Calculated properties

Within r2SCAN+rVV10, Bi₂CuNd in P4/nmm is found to have a modulus of elasticity in shear of 25 GPa and a modulus of elasticity of 68 GPa. Within r2SCAN+rVV10, the As₂CaLi₄ (0001) surface in R3̄m is found to have a VBM depth below vacuum of 3.24 eV. NiCuH in P4/nmm was studied in DFT-r2SCAN, where its density equals 8.54 g/cm^3, its E_compound − E_competing phases equals 3 meV atom⁻¹, its cohesive energy (E_coh) equals 3.63 eV per atom and its density of states at the Fermi energy equals 0.29 per eV per atom. Within r2SCAN+U, MgO₆Ti₃ in R3̄ is found to have a density of 4.03 g/cm^3 and an E_compound − E_competing phases of 79 meV atom⁻¹. Within DFT-HSE06, Al₂F₃H₆Na₃ in P6₃/m is found to have a calculated smallest direct band-gap energy Eg,dir of 5.22 eV. Within DFT-r2SCAN, Al₂SSe in R3m is found to have a bulk modulus B0 of 23 GPa. Within r2SCAN+rVV10, Rh2Ge3Te3 in P-1 is found to have a formation enthalpy of -0.32 eV per atom. Cu₄Pd₁₀Ta in Immm was studied in DFT-r2SCAN, where its bulk modulus B0 equals 186 GPa. Within RPBE, the Ni₂₃ReSi₈ (111) surface in P4/mmm is found to have an Ead of N using RPBE of -0.71 eV, an Ead of O using RPBE of -0.99 eV and a nitrogen adsorption energy minus oxygen adsorption energy calculated with the RPBE functional of 0.28 eV. The (10-10) surface of NiSc7I12 in R-3 was studied in r2SCAN+rVV10, where its specific surface energy equals 0.24 J/m2. CuGeO₃ in P2/m was studied in r2SCAN+U+rVV10, where its magnetic moment equals 0.00 μ_B/atom. Within DFT-r2SCAN, the CuS₁₆TlZn₁₄ (201) surface in P4̄m2 (remark: may be polar) is found to have a specific surface energy of 0.63 J/m2. the Ag₅BiCs₁₂CuSe₄Te₂₀V₅ (010) surface in F222 was studied in r2SCAN+rVV10, where its specific surface energy equals 0.27 J/m2. ScAlP2 in P3m1 was studied in DFT-r2SCAN, where its calculated band gap Eg equals 0.87 eV. O₁₂TiV₄ in P2₁3 was studied in r2SCAN+U, where its cell volume per atom equals 15.7 Å^3/atom. Within DFT-r2SCAN, O₆Pa₂Sn in P1̄ is found to have a formation enthalpy of -3.25 eV per atom. The (001) surface of Y5CSe4 in I4/m was studied in DFT-r2SCAN, where its specific surface energy equals 0.58 J/m2. Mo5InB5 in Cmmm was studied in DFT-r2SCAN, where its bulk modulus B0 equals 239 GPa. Within PBE0, Sr16CuHf7O32 in P2/m is found to have a density of 6.40 g/cm^3 and an E_compound − E_competing phases of 47 meV atom⁻¹. Within r2SCAN+rVV10, CaLiMg₃N₄Y in Pc is found to have a formation enthalpy of -1.13 eV per atom. The (100) surface of ZnTe in F-43m was studied in DFT-r2SCAN, where its specific surface energy equals 0.45 J/m2. In the lab, ZnTe (F-43m) shows a surface energy of 0.56 J/m² ((110) face, fracture energy, fracture experiments). GeSrTe₂ in R3̄m was studied in DD-r2SCANH with spin-orbit coupling, where its bandgap difference (lowest direct − fundamental, DD-r2SCANH) equals 0.04 eV. the NbPt₃ (001) surface in I4/mmm was studied in DFT-r2SCAN, where its work function Φ equals 4.63 eV. the B₂Ir (111̄) surface in C2/m was studied in RPBE, where its Ead of O using RPBE equals -0.06 eV, its adsorption energy of CO calculated with the RPBE functional equals -0.89 eV and its ΔE(*O) − ΔE(*CO) (GGA-RPBE) equals 0.83 eV. CaHf₂S₆Sn in Pmc2₁ was studied in r2SCAN+rVV10, where its modulus of elasticity in shear equals 24 GPa and its modulus of elasticity equals 61 GPa. GeNa₂O₃ in Cmc2₁ was studied in DD-r2SCANH with spin-orbit coupling, where its calculated band gap Eg equals 7.31 eV. Within DFT-r2SCAN, the S₁₆SnZn₁₅ (100) surface in I4̄3m (remark: perhaps lowered by a distortion) is found to have a specific surface energy of 0.87 J/m2. O₇Sc₂V₂ in Fd3̄m was studied in DFT-HSE06, where its calculated smallest direct band-gap energy Eg,dir equals 2.68 eV. Within DFT-r2SCAN, As₂₄Ga₁₆Ge₃Zn₅ in P2 is found to have a modulus of elasticity in shear of 39 GPa and a modulus of elasticity of 99 GPa. BaS₅Si₂ in R3̄c was studied in DFT-HSE06, where its calculated smallest direct band-gap energy Eg,dir equals 3.89 eV and its bandgap calculated with spin–orbit coupling (SOC) equals 3.88 eV. Within r2SCAN+rVV10, Bi₁₅GdSe₁₆Te₁₆ in P1 is found to have a bulk modulus B0 of 31 GPa. Within r2SCAN+rVV10, P₂S₆Zn₂ in C2/m is found to have a modulus of elasticity in shear of 21 GPa and a modulus of elasticity of 52 GPa.